Calculated properties

Calculations on a Mo_Sb center in Cu₃SbTe₄ (No. 31) (substituted fraction x = 1/4) with DFT (LDA) yield an electronic density of states near the Fermi level (within about 0.4 eV) of 0.420 states/eV per atom.

With r²SCAN+SOC, we obtain for a Te_S center in Pd₃Sn₂S₂ (No. 199) (substituted fraction x = 1/8) an electronic density of states near the Fermi level (within about 0.4 eV) of 0.319 states/eV per atom.

With DFT-HSE06, we obtain for Ru8GeSi7 (P4/mmm) an electronic density of states near the Fermi level (within about 0.4 eV) of 0.122 states/eV per atom.

With DFT-r2SCAN, we obtain for MoMnCo2 (P4/mmm) (remark: doubtful) an electronic density of states near the Fermi level (within about 0.4 eV) of 0.709 states/eV per atom, a spin polarization around the Fermi energy of 1.55 % and a maximum site-projected spin moment of 3.271 μ_B.

Calculations on Zn₂Sn₂PBi₂Sb (No. 1) with DFT-PBEsol yield an electronic density of states near the Fermi level (within about 0.4 eV) of 0.098 states/eV per atom and an enthalpy of mixing ΔH_mix from the C2 end members Zn₂Sn₂PSb₃ and Zn₂Sn₂PBi₃ of -0.722 meV per atom.

Calculations on a V_Al⁰ center (next to 4 Al, 6 Co and 4 Cu) in Co₃CuAl₂ (No. 99) (24 atoms per supercell) with DFT-HSE06 (remark: doubtful: the run may have ended in a false, metastable or unconverged electronic or spin state) yield an electronic density of states near the Fermi level (within about 0.4 eV) of 0.217 states/eV per atom, a spin polarization around the Fermi energy of 4.96 % and a net spin magnetic moment per cell of 20.22 μ_B.

Calculations on WMo₂Ru₅ (No. 42) with SG4 yield an electronic density of states near the Fermi level (within about 0.4 eV) of 0.841 states/eV per atom.

Calculations on a P_Te center (site 2 of 2) in Y₃SnTe₂ (No. 15) (substituted fraction x = 1/12) with DFT-PBEsol yield an electronic density of states near the Fermi level (within about 0.4 eV) of 0.306 states/eV per atom.

With DFT-PBEsol, we obtain for a Ga_Si center (site 2 of 3) in TiNbNi₂Si₄ (No. 99) (substituted fraction x = 1/16) an electronic density of states near the Fermi level (within about 0.4 eV) of 0.644 states/eV per atom.

With DFT-HSE06, we obtain for a V_B⁰ center (site 3 of 4) in GaB₄P₄Sb (No. 44) (50 atoms per supercell) an electronic density of states near the Fermi level (within about 0.4 eV) of 0.110 states/eV per atom.

With rVV10, we obtain for Ta₁₀IrPd (No. 2) an electronic density of states near the Fermi level (within about 0.4 eV) of 0.684 states/eV per atom.

Calculations on a vanadium dopant on a Ti site in TiCuAl₅ (No. 160) (substituted fraction x = 1/4) with HSEsol yield an electronic density of states near the Fermi level (within about 0.4 eV) of 0.463 states/eV per atom.

Calculations on Zr₄RuPd (No. 123) with DFT-PBEsol yield an electronic density of states near the Fermi level (within about 0.4 eV) of 0.805 states/eV per atom.

With DFT (LDA), we obtain for Ca3Ti5SbO12 (P1) (far pair) an electronic density of states near the Fermi level (within about 0.4 eV) of 0.399 states/eV per atom.

With DFT-r2SCAN, we obtain for Mn₃Pd₄Zn (No. 139) an electronic density of states near the Fermi level (within about 0.4 eV) of 0.291 states/eV per atom and a maximum site-projected spin moment of 4.240 μ_B.

With DFT-r2SCAN, we obtain for a V_Ba⁰ center in BaIr₂Sn₂ (No. 139) (25 atoms per supercell) an electronic density of states near the Fermi level (within about 0.4 eV) of 0.344 states/eV per atom.